Simulation summary

Crystal  Symmetry  System  Theory  Remark  Enthalpy of formation [eV atom⁻¹]
orthorhombic Pb4SnSeS4  Imm2  -  PBEsol  doubtful: it includes the strain energy of another functional's geometry  -0.51
orthorhombic Au2PbP2  Cmcm  -  PET-MAD-S 1.6 (machine-learned potential)  -  -0.17
monoclinic Nb2SeS3Br4  Cm  -  MACE-MPA-0+D3(BJ) (machine-learned potential)  -  -1.04
hexagonal PdNiSi  P-62m  -  PBE  -  -0.62
tetragonal Ba2CoNiO5  P4/mmm  -  PBE  -  -1.69
1T-CrTe2  -  -  optB88-vdW  doubtful: it includes the strain energy of another functional's geometry  -0.13
Cu2Al3  P-3m1  -  revPBE  doubtful: it includes the strain energy of another functional's geometry  -0.15
monoclinic Mg2SnGeO6  Cm  -  PBE+D3(BJ)  doubtful: it includes the strain energy of another functional's geometry  -2.05
1T-HfSe2  P-3m1  -  PET-OMat-S+D3(BJ) (machine-learned potential)  -  -1.34
rhombohedral SnSb2Te4  R-3m  free-standing 2D crystal, thickness 1 layer  MACE-MPA-0 (machine-learned potential)  doubtful: it includes the strain energy of another functional's geometry  -0.20
orthorhombic Ti8CN3  C222  -  SCAN  doubtful: it includes the strain energy of another functional's geometry  -1.29
tetragonal YSc2N3  I4/mmm  -  PBE  doubtful: it includes the strain energy of another functional's geometry  -1.79
Pt2NiCu9  P4/mmm  -  PBEsol  -  -0.08
AlIn5Te3Se3  -  free-standing 2D crystal  LDA  doubtful: it includes the strain energy of another functional's geometry  -0.34
monoclinic In4AlGa3P6As2  Pm  -  PBE  -  -0.30
monoclinic HfTiS6  Pm  -  PET-MAD-S 1.6 (machine-learned potential)  doubtful: it includes the strain energy of another functional's geometry  -1.27